Computed values

Calculations on Al adatom layer on Al/Rh-terminated RhAl(110) (A = 1.01 nm²) with rev-vdW-DF2 (remark: lies above a mixture of thinner and denser layers in rev-vdW-DF2) yield a work function of the adsorbate-covered surface at 5.9 per nm² of 4.49 eV, an average QTAIM (Bader) charge per adsorbate at 5.9 nm⁻² of 0.69 e, a work function of the adsorbate-covered surface at 7.9 per nm² of 4.49 eV, an average QTAIM (Bader) charge per adsorbate at 7.9 nm⁻² of 0.51 e, a work function of the adsorbate-covered surface at 9.9 per nm² of 4.29 eV and an average QTAIM (Bader) charge per adsorbate at 9.9 nm⁻² of 0.44 e. Calculations on Al(CH3CH(CH3)O)(C2H5)* on Al-terminated γ-TiAl(110) with rev-vdW-DF2 yield a net adsorbate charge (Bader partitioning of the electron density) of -0.51 e, a ΔΦ_ads at an area of 1.37 nm² per adsorbate of -0.44 eV and a top harmonic vibrational frequency of the adsorbed species of 3015 1/cm. With HSE06 (partly with r2SCAN force constants) + T-matrix and Boltzmann transport, we obtain for a Sb-for-Si substitution in zinc blende Ge0.5Si0.5 (space group F-43m) (ordered host, 1×10²⁰ defects per cm³ in charge state +1, at 300 K, within the RTA, excluding free-carrier scattering) (remark: the same calculation in r2SCAN missed its lab check on dopants that give free carriers; the real, disordered material conducts heat much less well) a cut-off frequency below which phonon modes account for 50% of the lattice heat conduction of 1.6 THz and a cutoff phonon mean free path for 50% accumulation of κ_lat of 590 nm. Calculations on gaseous GaCp (name: (cyclopentadienyl)gallium) with ωB97X-D3(BJ) yield a zero-point energy correction of 2.277 eV. With DFT (PBEsol), we obtain for SrTiO3 perovskite (Cc phase, epitaxially strained in the (111) plane to match BaSnO3) (remark: not checked against measurements) a lowest optical phonon frequency at q = 0 (20-atom cell, no non-analytic correction) of 62 1/cm and a highest optic-mode wavenumber at the Brillouin-zone centre (cell of 20 atoms, LO–TO splitting omitted) of 772 1/cm. With r2SCAN+rVV10, we obtain for a free-standing (100) film of 6 cation layers cut from polar orthorhombic (Pca21) HfO2 (polar axis c, at -1.5% biaxial strain, bare) (remark: not checked against measurements) an average bond length in cation layer 1 from the surface (averaged over both surfaces) of 2.035 Å, an average bond length in cation layer 2 from the surface (averaged over both surfaces) of 2.100 Å and an average bond length in cation layer 3 from the surface (averaged over both surfaces) of 2.112 Å. With harmonic transition-state theory on optB88-vdW//rev-vdW-DF2, we obtain for the bond-breaking step that turns adsorbed PH2 into adsorbed PH plus hydrogen adatom on Co/Si-terminated CoSi(100) (remark: the same calculation in rev-vdW-DF2 missed its lab check on barriers) a log10 of the rate constant of the forward reaction in s⁻¹ at 200 °C of 10.3, a log10 of the rate constant of the forward reaction in s⁻¹ at 300 °C of 10.8, a log10 of the rate constant of the forward reaction in s⁻¹ at 400 °C of 11.2 and a 300 °C reverse rate constant per site at unit coverages, log10(k/s⁻¹) of 9.9. Calculations on Hf at the coincidence-site-lattice interface Cu(111)/bcc Ta(110) (Cu-site substitution 3.2 Å from the interfacial plane, one impurity atom per 0.78 nm², supercell of 14:10 surface unit cells, 10.2° in-plane rotation, 3.1% and -2.7% strain applied to Ta) with DFT (r2SCAN) (remark: not checked against measurements; an idealized interface, with no sites tried inside the Ta) yield a segregation energy ΔE_seg from a bulk Cu substitutional site (negative if bound) of -0.36 eV. Calculations on wurtzite AlN co-doped with Ca (16.7% of cation sites) and Zr (16.7% of cation sites) ((0001) epitaxial film, +2% biaxial strain, alloy modeled by one Al32Ca8Zr8N48 SQS) with r2SCAN+rVV10 yield a CN_eff(N) of 3.5 and a mean interatomic distance from N to its bonded neighbors of 1.964 Å. With r2SCAN+rVV10 on rescaled rev-vdW-DF2 geometries, we obtain for one Mg atom replacing one Si atom 1.5 Å under the Si-terminated (011) face of IrSi (b < a < c setting) (remark: the same calculation in rev-vdW-DF2 missed its lab check on pure metals) a substitution energy E_sub (Mg on the Si site, elemental solid reference states) of 1.83 eV. Calculations on a Si atom (bonded to 1 H at 1.50 Å, 1 N at 1.75 Å and 2 Si at 2.33 to 2.35 Å; bonded to the added H; 1.3 Å into the Si from the interface) at a regular Si-Si bond with added 2 H (charge 0; 1.3 Å into the Si from the interface) in a stack of nitrided SiO2/Si(001) with hybrid DFT (HSE06) (remark: one small model of the interface) yield a ground-state intrinsic atomic orbital charge q_IAO of Si of 0.55 e. With CCSD(T)//ωB97X-D3(BJ), we obtain for gas-phase negative ion formation via e⁻ + GaHF → GaH⁻ + F (remark: not checked against measurements) a 0 K thermochemical threshold energy of 3.89 eV. Calculations on a Zn atom (bonded to 4 O; 3.78 Å from the defect) at interstitial H (charge -1; as a hydroxyl; nearest metals Zn at 2.3 Å, Zn at 2.4 Å, Ga at 2.5 Å, Ga at 2.6 Å and In at 2.6 Å) in amorphous InGaZnO_x (In/Ga/Zn molar ratio 3/1/1) with DFT (r2SCAN) (remark: not checked against measurements; a learned potential made the glass; it may ionize in a larger cell; metals trap two of the electrons, and in HSE06 such forms are almost never as stable as charge +1; without the cell's charged background, about 0.2 eV higher per unit of positive charge; with the core hole its sign may differ) yield a Zn 1s binding energy shift in the initial-state approximation, relative to the Zn mean in the pristine film of 0.10 eV and a Zn 1s binding energy shift in the initial-state approximation, relative to the same atom without the defect of 0.13 eV. Calculations on interstitial H in amorphous In-Zn oxide (In:Zn = 2:1) (charge -1, with H bonded to In at 1.84 Å, In at 1.96 Å, and 2.72 Å from the nearest O) with DFT (r2SCAN) (remark: a learned potential made the glass; this method's wavenumbers just missed their lab check) yield a highest harmonic vibrational frequency of H of 1544 1/cm and a Bader charge on H of -0.44 e. Calculations on AlMe3 adsorbed on GaN(0001), with H on three in four of the top Ga atoms (coverage 0.95 per nm², intact) with r2SCAN+rVV10 (remark: the slab has an unscreened polarization field; a bond of the surface opens) yield a Bader net charge on the adsorbed molecule or its fragments of 0.33 e and an E_vac(after adsorption) − E_vac(before adsorption) of -1.00 eV. Calculations on the reaction SnH3* → SnH* + H2(g) (elimination from an adsorbed fragment; the group's H leaves with one of its own H atoms) at two bonded surface atoms (Si-SnH3 and Si-H) on otherwise H-covered Si(110) (1.25 nm² cell) with r2SCAN+rVV10 (remark: the surface rearranged as it relaxed) yield a transition-state interatomic distance of the H–H bond made in the reaction of 1.15 Å, a TS bond length of the shorter of the two Sn–H bonds that are cleaved of 1.87 Å, a TS bond length of the longer of the two Sn–H bonds that are cleaved of 1.97 Å and a minimum possible magnitude of the imaginary frequency at the saddle point of 1110 1/cm.